an unsupported 12-cation-layer (001) slab cleaved from ferroelectric o-ZrO2 (Pca21) (polar axis c, with 1 × (OH⁻ added on the positive face and H⁺ added on the negative face) per 27 Å² cell) was studied in r2SCAN on r2SCAN+rVV10 geometries (remark: not checked against measurements), where its surface formation energy (mean of both faces, relative to the crystal and free H2O at 0 K) equals 1.24 J/m², its relative energy ΔE taking the bulk m-phase (P21/c) and isolated H2O at 0 K as zero equals 221.8 meV per cation and its energy of the parent bulk crystal relative to the bulk monoclinic (P21/c) phase equals 50.0 meV per cation.

an unsupported (110) nanosheet comprising 3 cationic layers of orthorhombic Pbcn-Hf0.5Zr0.5O2 (indexed on a 5.0 × 5.7 × 5.2 Å cell, Hf and Zr in alternate planes, bare) was studied in r2SCAN on r2SCAN+rVV10 geometries (remark: not checked against measurements), where its surface formation energy (mean of both faces) equals 1.53 J/m², its relative energy ΔE referenced to monoclinic P21/c bulk equals 734.0 meV per cation, its energy of the parent bulk crystal relative to the bulk monoclinic (P21/c) phase equals 107.5 meV per cation and its unsigned vacuum potential jump ΔV_vac between opposite faces equals 0.00 eV.

Within PBEsol on r2SCAN+rVV10 geometries, a free-standing (101) slab of tetragonal (P42/nmc) HfO2 with 3 cation layers (indexed on a 3.6 × 3.6 × 5.2 Å cell, with 4 × (O replaced by 2 F) on each face per 45 Å² cell) (remark: not checked against measurements; it may have no barrier to the lower form; only metastable) is found to have a surface formation energy (mean of both faces, relative to the crystal and free HF and H2O at 0 K) of -0.57 J/m², an energy with respect to the bulk monoclinic (P21/c) phase and isolated HF and H2O molecules at 0 K of -131.9 meV per cation, a ΔE_rxn per O exchanged for 2 F (clean-slab reference, HF consumed, H2O formed, negative if favored) of -1.259 eV and an unsigned vacuum potential jump ΔV_vac between opposite faces of 0.00 eV.